Si substituting for In in InGa3As4 in P3m1 (1 in 4) was studied in PBEsol+D3, where its calculated gap between filled and empty levels equals 0.000 eV.
Within r2SCAN, a neutral Mg vacancy in MgHg4Te5 in R3m (40-atom cell) is found to have a calculated gap between filled and empty levels of 0.000 eV.